First-principles data

[r2SCAN meta-GGA] FeLaSi2 (Cmcm): density of electronic states g(E) within roughly 0.2 eV on either side of the Fermi level = 0.497 states/eV per atom
[HSE06 hybrid DFT] Ti5Nb4Al (P4/mmm), on the lattice of Ti5W4Al: density of electronic states g(E) within roughly 0.2 eV on either side of the Fermi level = 1.227 states/eV per atom
[MVS] Mo3NbHf2 (R-3m), (0001) in-plane biaxial strain of +2%: density of electronic states g(E) within roughly 0.2 eV on either side of the Fermi level = 0.536 states/eV per atom
[HSE06 hybrid DFT] ZnSn2Cd2Se5 (R3m): density of electronic states g(E) within roughly 0.2 eV on either side of the Fermi level = 0.044 states/eV per atom
[vdW-DF3-opt1] Al3AgIn4 (P4/mmm): density of electronic states g(E) within roughly 0.2 eV on either side of the Fermi level = 0.414 states/eV per atom
[r2SCAN-L] Au4ScCa3 (P4/mmm), (001) in-plane biaxial strain of -1.5%: density of electronic states g(E) within roughly 0.2 eV on either side of the Fermi level = 0.725 states/eV per atom
[r2SCAN meta-GGA] IrHfSi5 (P4/mmm): density of electronic states g(E) within roughly 0.2 eV on either side of the Fermi level = 0.500 states/eV per atom
[DFT (PBEsol)] Ru5Co3Ni2 (Amm2), 30% unlike-species pairs, Amm2 ordering (remark: doubtful: the average over energy may be far from the value at the Fermi level itself, and can even change the other way): density of electronic states g(E) within roughly 0.2 eV on either side of the Fermi level = 1.294 states/eV per atom
[r2SCAN meta-GGA] TlCuPdZr (F-43m): density of electronic states g(E) within roughly 0.2 eV on either side of the Fermi level = 0.360 states/eV per atom, average band velocity magnitude at EF = 5.220 10⁵ m/s
[r2SCAN meta-GGA] C3Si7 (Cm), (001) in-plane biaxial strain of +2.4%: density of electronic states g(E) within roughly 0.2 eV on either side of the Fermi level = 0.086 states/eV per atom, half-trace of the in-plane stress tensor (compression negative) = 6.859 GPa
[PBEsol+SOC] FeMnNbSc (P42/mmc), (001) biaxial strain, ε∥ = +4.5%, ε⊥ = 0: density of electronic states g(E) within roughly 0.2 eV on either side of the Fermi level = 0.955 states/eV per atom, max. atomic spin moment ms = 0.712 μ_B, largest magnitude of the atomic orbital moment μL = 0.023 μ_B
[DFT-LDA] ZnFeHf2 (P4/mmm): density of electronic states g(E) within roughly 0.2 eV on either side of the Fermi level = 0.634 states/eV per atom, average band velocity magnitude at EF = 3.013 10⁵ m/s, electron spin polarization in an energy window around EF = 25.46 %, max. atomic spin moment ms = 0.529 μ_B
[PBEsol+SOC] FeTi2N (R-3m): density of electronic states g(E) within roughly 0.2 eV on either side of the Fermi level = 0.695 states/eV per atom, max. atomic spin moment ms = 1.578 μ_B, largest magnitude of the atomic orbital moment μL = 0.068 μ_B
[DFT (PBEsol)] Ni3Sn-type SnMn3: density of electronic states g(E) within roughly 0.2 eV on either side of the Fermi level = 1.051 states/eV per atom, electron spin polarization in an energy window around EF = 25.17 %, Voigt–Reuss–Hill shear modulus = 78.16 GPa, Young's modulus E in the Hill approximation = 203.7 GPa, elastic tensor component C11 = 277.5 GPa, elastic tensor component C12 = 129.8 GPa
[DFT (PBEsol)] Hf4N3 (C2/m): density of electronic states g(E) within roughly 0.2 eV on either side of the Fermi level = 0.337 states/eV per atom
[r2SCAN+SOC] PdCr3 (Pm-3n) (remark: doubtful): density of electronic states g(E) within roughly 0.2 eV on either side of the Fermi level = 1.405 states/eV per atom
[DFT-LDA] Nb2TiN3 (Immm): density of electronic states g(E) within roughly 0.2 eV on either side of the Fermi level = 0.437 states/eV per atom
[DFT-LDA] Zr2GeC MAX phase: density of electronic states g(E) within roughly 0.2 eV on either side of the Fermi level = 0.342 states/eV per atom
[mTASK] Ca3NbAu4 (P4/mmm): density of electronic states g(E) within roughly 0.2 eV on either side of the Fermi level = 0.706 states/eV per atom
[r2SCAN meta-GGA] GaRhCr3V3 (R3), lattice parameters set to V3Mo3RhGa values (remark: doubtful): density of electronic states g(E) within roughly 0.2 eV on either side of the Fermi level = 0.690 states/eV per atom, electron spin polarization in an energy window around EF = -28.24 %, max. atomic spin moment ms = 2.713 μ_B
[SCAN+rVV10] Ta2W3Ti2 (R-3m): density of electronic states g(E) within roughly 0.2 eV on either side of the Fermi level = 1.090 states/eV per atom
[HSE06+D3(BJ)] Ta2Se (P4/nmm), (001) biaxial strain, ε∥ = -3%, ε⊥ = 0: density of electronic states g(E) within roughly 0.2 eV on either side of the Fermi level = 0.309 states/eV per atom, strain energy = 49.63 meV atom⁻¹, half-trace of the in-plane stress tensor (compression negative) = -16.81 GPa
[HSE06 hybrid DFT] CuAsSe (P21/m): density of electronic states g(E) within roughly 0.2 eV on either side of the Fermi level = 0.436 states/eV per atom
[DFT (PBEsol)] Co2SbO6 (P-31m): density of electronic states g(E) within roughly 0.2 eV on either side of the Fermi level = 0.578 states/eV per atom, electron spin polarization in an energy window around EF = -68.54 %, max. atomic spin moment ms = 0.343 μ_B